DFT results

the potassium titanium telluride K<sub>2</sub>Ti<sub>5</sub>Te<sub>8</sub> (space group Pm) (double counting: fixed, bands: r2scan, kelvin: 600) was studied in r2SCAN+DMFT at 600 K with a fixed double counting, paramagnetic, where its E<sub>g</sub> (DMFT, paramagnetic) equals 0.0 eV, its largest long-lived local moment along one axis in paramagnetic DMFT equals 0.78 Bohr magnetons and its maximum DMFT instantaneous local moment √⟨m_z²⟩ equals 1.70 Bohr magnetons.
cinnabar (HgS) was studied in r2SCAN+rVV10, where its formation energy from the elements equals -0.24 eV per atom. In the lab, it shows a formation enthalpy of -58.2 kJ/mol (α (cinnabar), 298 K).
MnV2F6 (space group P42/mnm) was studied in r2SCAN+U, where its shear modulus equals 30 GPa and its Young's modulus E equals 82 GPa.
the scandium tungsten nitride Sc<sub>3</sub>WN<sub>5</sub> (space group R-3m) was studied in r2SCAN, where its calculated E<sub>gap</sub> equals 1.01 eV.
the scandium vanadium nitride Sc<sub>2</sub>VN<sub>3</sub> (space group Immm) (double counting: fixed, bands: pbesol, kelvin: 600) was studied in PBEsol+DMFT at 600 K with a fixed double counting, where its magnetic-ion contribution to the states at the poorer edge of the DMFT gap (0 if there is no gap or a wide band sets it) equals 0.00 %.
Within r2SCAN+rVV10, BaSi<sub>6</sub>N<sub>8</sub> (space group Imm2) is found to have a net magnetization of 0.00 μB/atom.
Within r2SCAN+U, the zinc cobalt oxide Zn<sub>3</sub>CoO<sub>4</sub> (space group P3m1) is found to have a compression modulus of 149 GPa.
La2PdIrO6 (space group Pbca) was studied in r2SCAN, where its maximum local moment m<sub>max</sub> equals 0.45 Bohr magnetons, its net magnetization equals 0.00 T and its energy change from FM to the most stable non-FM ordering equals -4 meV per magnetic atom.